Compound  System  Theory  S − S(separated reactants) at 298 K and 1 bar [J/(mol K)]  q_Hirshfeld (first reactant fragment) [e]
intermediate in the gas-phase ligand-exchange reaction Al(CH₃)₂Cl + Zn(C₂H₅)₂ → Al(C₂H₅)(CH₃)₂ + Zn(C₂H₅)Cl  spin multiplicity 1, containing both the breaking and the forming bonds  ωB97X-D3(BJ)  -177.9  -0.18